Simulation summary

Within r²SCAN, Ca2Ir2ZnGe3 (Cm) is found to have a bulk modulus B of 69 GPa.